Calculated properties

formula, symmetry, method, result
V6Ga2C, I4/mmm, r2SCAN, free-carrier plasma energy without interband screening 2.26 eV; minimum unscreened plasma energy over polarizations 2.07 eV; solar absorptance αs (opaque) 43 %; T_lum (film thickness 10 nm) 21 %; avg. Im ε_inter for λ from 800 to 2500 nm 41
Ca2PdSi, P21/m, r2SCAN, free-carrier plasma energy without interband screening 2.34 eV; minimum unscreened plasma energy over polarizations 0.99 eV; first (lowest) plasmon energy 11.48 eV; plasmonic quality factor −ε1/ε2 at 633 nm 0.05; solar absorptance αs (opaque) 50 %; T_lum (film thickness 10 nm) 40 %
La12Ru3In2, I4/mmm, r2SCAN, free-carrier plasma energy without interband screening 2.15 eV; minimum unscreened plasma energy over polarizations 1.97 eV; first (lowest) plasmon energy 10.46 eV; plasmonic quality factor −ε1/ε2 at 633 nm 0.26; solar absorptance αs (opaque) 38 %; T_lum (film thickness 10 nm) 22 %
BaPdAu2, R-3m, r2SCAN, free-carrier plasma energy without interband screening 5.12 eV; minimum unscreened plasma energy over polarizations 2.53 eV; first (lowest) plasmon energy 20.09 eV; plasmonic quality factor −ε1/ε2 at 633 nm 0.14; solar absorptance αs (opaque) 48 %; T_lum (film thickness 10 nm) 41 %
Ca3PdIn3Ge2, P-62m, r2SCAN, free-carrier plasma energy without interband screening 3.25 eV; minimum unscreened plasma energy over polarizations 3.14 eV; first (lowest) plasmon energy 12.56 eV; solar absorptance αs (opaque) 45 %; T_lum (film thickness 10 nm) 19 %; hyperbolic bandwidth 0.00 eV
Sc4Ir3Al, P4/mmm, r2SCAN, free-carrier plasma energy without interband screening 3.45 eV; minimum unscreened plasma energy over polarizations 2.78 eV; first (lowest) plasmon energy 13.49 eV; plasmonic quality factor −ε1/ε2 at 633 nm 0.40; solar absorptance αs (opaque) 44 %; T_lum (film thickness 10 nm) 41 %
Y3Ni2PtIn3, P-62m, r2SCAN, free-carrier plasma energy without interband screening 3.78 eV; minimum unscreened plasma energy over polarizations 3.11 eV; first (lowest) plasmon energy 12.63 eV; solar absorptance αs (opaque) 45 %; T_lum (film thickness 10 nm) 23 %; hyperbolic bandwidth 0.00 eV
Ba2MgGa3, Cm, r2SCAN, free-carrier plasma energy without interband screening 2.85 eV; minimum unscreened plasma energy over polarizations 2.69 eV; first (lowest) plasmon energy 10.79 eV; solar absorptance αs (opaque) 46 %; T_lum (film thickness 10 nm) 19 %; hyperbolic bandwidth 0.00 eV
La2Pd2Si3, Cmcm, r2SCAN, free-carrier plasma energy without interband screening 2.27 eV; minimum unscreened plasma energy over polarizations 1.80 eV; first (lowest) plasmon energy 14.25 eV; solar absorptance αs (opaque) 48 %; T_lum (film thickness 10 nm) 25 %; hyperbolic bandwidth 0.00 eV
ordered LaIr2Sn0.5Ge1.5, P-4m2, r2SCAN, free-carrier plasma energy without interband screening 3.78 eV; minimum unscreened plasma energy over polarizations 2.30 eV; first (lowest) plasmon energy 15.85 eV; solar absorptance αs (opaque) 46 %; T_lum (film thickness 10 nm) 28 %; hyperbolic bandwidth 0.13 eV
D022-ordered CrNi3, -, r2SCAN, free-carrier plasma energy without interband screening 3.85 eV; minimum unscreened plasma energy over polarizations 3.30 eV; first (lowest) plasmon energy 10.99 eV; plasmonic quality factor −ε1/ε2 at 633 nm 0.14; solar absorptance αs (opaque) 33 %; T_lum (film thickness 10 nm) 12 %
La6NiRhIr2, R3, r2SCAN, free-carrier plasma energy without interband screening 2.29 eV; first (lowest) plasmon energy 10.61 eV; solar absorptance αs (opaque) 47 %; T_lum (film thickness 10 nm) 27 %; hyperbolic bandwidth 0.00 eV; avg. Im ε_inter for λ from 800 to 2500 nm 33